Simulation summary

2×1-reconstructed Si(001) with rebonded SB steps, otherwise H-terminated, reaction SiH3CH3(g) → SiH2CH3* + H* (dissociative adsorption) at two neighbouring rebonded atoms at a step's foot (bare Si and bare Si), 4.73 nm² cell / r2SCAN+rVV10 (remark: not checked against measurements) / adsorption energy prior to reaction, negative for binding -0.31 eV / energy change on going from the separated reactants to the product -2.54 eV
amorphous phase of In-Ga-Zn-O with 1:2:1 cation stoichiometry, In atom (bonded to 5 O; to 4 O without the defect; 3.36 Å from the defect) at interstitial H (charge -1; as H on metal; nearest metals In at 1.8 Å, In at 2.6 Å, In at 3.2 Å, In at 3.4 Å and Ga at 3.4 Å) / r²SCAN (remark: such values missed their lab check, which had only other elements; a learned potential made the glass; usually not the lowest form at this charge) / ¹¹⁵In nuclear quadrupole coupling constant (C_Q) -328 MHz / asymmetry η$_{Q}$ of the quadrupole coupling tensor 0.79
a-Al$_{2}$O$_{3}$ with an OH site density of 7.2 sites/nm², MoCl5 adsorbed on a full inhibitor layer of (dimethylamino)dimethyl(octyl)silane (bound by SiMe2(nOct)(NMe2) + H* → SiC10H23* + C2H7N; 2.7 per nm²), less one molecule per cell,, 1.11 nm² cell, gas at 10 Pa / transition-state theory on HSE06-D3(BJ)//r2SCAN+rVV10 (remark: not checked against measurements; energies may be too low, as the slab itself rearranged; it binds more strongly between the inhibitors; one patch of a glass that a learned potential made; rates may be too high at low temperature; the slab has a lower form; with estimated vibrations) / log10(equilibrium coverage) of the molecularly adsorbed species at 400 °C, as a fraction of sites and with reactions neglected -6.1
gas-phase dissociative electron attachment e⁻ + MoCl3(PMe3) → MoCl2(PMe3) + Cl⁻ / B2GP-PLYP-D3(BJ)//ωB97X-D3(BJ) (remark: not checked against measurements; a ground state's spin is unsure) / thermodynamic threshold energy at 0 K 0.17 eV
4H-silicon carbide (P6$_{3}$mc), zirconium incorporated on the silicon sublattice, on the 2a site with 4 C neighbours at a mean 1.88 Å / r2SCAN with HSE06 band edges / stable dopant charge state q (the only one) 0.00 e
aqueous cleavage of the Si-O bond of Si(OH)-O at a bridgehead of the cage Si(OSiH2O)3SiH (a cluster model of SiO2) by HF with H3O⁺, 3 further explicit waters, etchant at 1 mol/L, its parts already together, associative path / PBE0-D3(BJ)/SMD//B3LYP-D4 (remark: this method missed its lab check) / Gibbs free energy of association of the separated reactants into the reactant complex at 25 °C 29.8 kJ mol⁻¹ / ΔG‡(TS1) vs. separated reactants (Si–F formation + H transfer, 25 °C) 74.3 kJ mol⁻¹ / Gibbs free energy change for forming the intermediate adduct from the separated reactants at 25 °C 56.6 kJ mol⁻¹ / free-energy change from the separated reactants to the second transition state (Si–O bond scission accompanied by hydrogen transfer) at 25 °C 56.0 kJ mol⁻¹ / Gibbs energy ΔG of the post-reactive complex relative to the reactants at infinite separation (25 °C) 4.3 kJ mol⁻¹
aqueous half-reaction [CeF5(H2O)2]⁻ + e⁻ ⇌ [CeF5]²⁻ + 2 H2O / ωB97M-V/SMD//B3LYP-D4 with no outer waters and a literature proton hydration energy (remark: this method missed its lab check; the method's mean absolute error on like measurements is 0.49 V) / standard potential E° vs. SHE 0.25 V
amorphous SiO2 with 4.1 OH per nm², band of the bend of OH bonded to Si (mixed with the Si-O stretch of OH bonded to Si; motion of the slab's own bonds; the 2nd highest in wavenumber of 4 such; one mode per cell) at the reacting site before the step O-H* + Hf(NEtMe)4 → O-Hf(NEtMe)3* + HNEtMe, 1.5 nm² cell / PBEsol (remark: such values missed their lab check in r2SCAN+rVV10; one small patch, and a learned potential made the glass) / harmonic vibrational frequency 1057 cm⁻¹
gas-phase dissociative ionization e⁻ + YCl3(NHMe2) → YCl2(NHMe2)⁺ + Cl + 2 e⁻ / ωB97M-V//ωB97X-D3(BJ) (remark: not checked against measurements) / thermodynamic threshold energy at 0 K 11.15 eV
a-InGaZnO$_{4}$ (low density, 4.75 g/cc), hydroxyl's H at interstitial H (charge -1; with two electrons trapped on metals) / r²SCAN (remark: such values missed their lab check, which had only other elements; a learned potential made the glass; some sites may ionize in a larger cell; some sites include a lasting rearrangement of the glass; most sites are probably less stable than at charge +1) / size of the quadrupole coupling C_Q of ²H (mean over the 5 sites where its O is bonded to 1 In, 1 Ga and 1 Zn) 0.284 MHz / absolute ²H quadrupole coupling constant C_Q, averaged over the 6 sites where the attached O is coordinated by 1 In and 1 Zn 0.257 MHz / absolute ²H quadrupole coupling constant C_Q, averaged over the 3 sites where the attached O is coordinated by 1 In and 2 Zn 0.289 MHz
gaseous Ag(NH2) / PBE0-D3(BJ) / permanent dipole moment 3.28 D / HOMO energy level -6.16 eV / calculated energy difference between the LUMO and the HOMO 3.82 eV / vibrational zero-point energy 63.1 kJ mol⁻¹ / standard-state entropy at 298 K 259 J/(mol K) / calculated harmonic wavenumber of the strongest IR absorption band 710 cm⁻¹
polar orthorhombic (Pca21) Hf$_{0.5}$Zr$_{0.5}$O$_{2}$ with Sb on 12.5% of the cation sites and compensating vacancies on 3.12% of the O sites, stress-free, one quasi-random Hf14Zr14Sb4O62 cell, single domain, axis 1 the long one and 3 along the polarization as counted from fluorite / r²SCAN (remark: not checked against measurements) / elastic constant C$_{44}$ 75 GPa / elastic constant C$_{55}$ 32 GPa / elastic constant C$_{66}$ 90 GPa
oxygen vacancy with incorporated nitrogen near the interface between amorphous Al$_{2}$O$_{3}$ and the amorphous In$_{3}$GaZn$_{2}$O$_{8}$ beneath it, 0.4 Å into the amorphous Al2O3 from interface 1 / TASK (remark: one site in one model; a metastable level in HSE06; the same calculation in HSE06 missed its lab check) / thermodynamic transition level ε(+1/0) relative to the valence band maximum of amorphous In$_{3}$GaZn$_{2}$O$_{8}$ 0.66 eV / thermodynamic transition level ε(0/-1) relative to the valence band maximum of amorphous In$_{3}$GaZn$_{2}$O$_{8}$ 0.40 eV
molybdenum (Im$\bar{3}$m), N–vacancy complex, N next to 5 Mo, including the vacancy's formation, N taken from NH3 with release of H2 / r2SCAN+rVV10 on rescaled r2SCAN geometries (remark: not checked against measurements) / E$_{sol}$ (no ZPE) 2.64 eV / heat of solution with the ZPE correction calculated in r2SCAN 2.22 eV
adsorbate-free hexagonal La$_{2}$O$_{3}$(0001), O atom (in C2H3O2; bonded to C, and to 2 La of the surface; one of 2 alike) of reacted acetic acid (split into C2H3O2 (on La) and H (on O)), coverage 0.83 per nm² / r2SCAN ΔSCF on r2SCAN+rVV10 geometries (remark: not checked against measurements; other products may be lower; a little less sure, as it converged slowly) / O 1s binding energy shift relative to O bonded to C in gas-phase AcOH -1.87 eV / screening term in ΔE$_{B}$(O 1s) relative to C-bound O in AcOH(g) -1.88 eV
amorphous In-Ga-Zn oxide (In:Ga:Zn = 1:4:1), O atom (bonded to 2 Ga and 1 Zn; 3.26 Å from the defect) at interstitial H (charge +1; as a hydroxyl; nearest metals In at 2.4 Å, Ga at 2.5 Å, Ga at 2.6 Å, Ga at 2.8 Å and Ga at 3.0 Å) / r²SCAN (remark: such values missed their lab check; a learned potential made the glass) / ¹⁷O C_Q 5.53 MHz / asymmetry η$_{Q}$ of the quadrupole coupling tensor 0.39
monoclinic hafnium oxide (P2$_{1}$/c), nitrogen–hydrogen defect pair ($\mathrm{N_{O}}$–$\mathrm{H_{i}}$), on the O site with 4 Hf neighbours at a mean 2.20 Å, net spin 1 μB at charge -1 and 0 μB at charge -2, in a metastable form at charge -1 / r²SCAN (remark: one charge is never the lowest (negative U); the pair isn't bound at some charges; the host also self-traps holes; such barriers missed their lab check, and real ones can be far lower) / Marcus barrier for hole capture in charge state -2 0.03 eV
the gas-phase protolysis RuOF4 + N2H4 → RuO(NH2NH)F3 + HF / r2SCAN-D4//ωB97X-D3(BJ) (remark: the same calculation in ωB97M-V missed its lab check on activation energies) / enthalpy barrier at 298 K with respect to the free reactants on the singlet potential energy surface -93.6 kJ mol⁻¹
reaction Ru(cymene)(tmm)* + O* → Ru(CH2C(CH)CH2)(cymene)* + OH* on Ru(0001), cymene: p-cymene, tmm: trimethylenemethane / harmonic transition-state theory on r2SCAN+rVV10//rev-vdW-DF2 (remark: the same calculation in rev-vdW-DF2 missed its lab check on barriers) / log10 of the forward rate constant in site⁻¹ s⁻¹ at 200 °C and unit coverages -1.1 / log10 of the forward rate constant in site⁻¹ s⁻¹ at 300 °C and unit coverages 1.4 / log10 of the forward rate constant in site⁻¹ s⁻¹ at 400 °C and unit coverages 3.2 / common logarithm of the rate constant of the back reaction in s⁻¹ per site, at 300 °C and unit coverages -18.0
bare (110)-oriented tungsten surface, Hf atom (bonded to 3 N and 5 C) of intact adsorbed HfCp(NMe2)3, coverage 0.88 per nm² / r2SCAN+rVV10 / minimum Hf–N bond length 2.20 Å / longest Hf–N bond 2.21 Å / minimum Hf–C bond length 2.61 Å / longest Hf–C bond 2.66 Å / height above the topmost non-hydrogen atom of the adsorbate-free surface 2.8 Å
rutile TiO$_{2}$/HfO$_{2}$ (101) superlattice, 2 and 1 cation planes in turn, stress-free, space group P21/c, the ideal rutile cell's axes / PBEsol on r2SCAN+rVV10 geometries (remark: not checked against measurements; the rutile cell can't hold a distortion that may lower it) / mean Z*$_{aa}$(O) -2.91 e / mean Born effective charge Z*$_{bb}$ of O -2.98 e / average Born effective charge of O along the c axis -3.51 e
gaseous CdS, name: cadmium monosulfide / ωB97M-V//ωB97X-D3(BJ) / S 3p weight in the hole orbital created by vertical ionization 96 % / RMS radius of the orbital vacated by vertical ionization 1.4 Å
gaseous InMe(NHtBu), name: (tert-butylamido)(methyl)indium / B2GP-PLYP-D3(BJ)//ωB97X-D3(BJ) (remark: not checked against measurements) / ionisation energy (vertical) 6.91 eV / first adiabatic ionization energy 5.82 eV / vertical electron affinity (VEA) 0.97 eV / electron affinity E(optimized neutral) − E(optimized anion) 1.57 eV / anion vertical electron detachment energy (VEDE) 1.81 eV
polar orthorhombic (Pca21) Hf$_{0.5}$Zr$_{0.5}$O$_{2}$ with Sm on 6.25% of the cation sites and compensating vacancies on 1.56% of the O sites, stress-free, one quasi-random Hf15Zr15Sm2O63 cell / LDA (remark: not checked against measurements) / orientationally averaged ε$_{∞}$ 5.27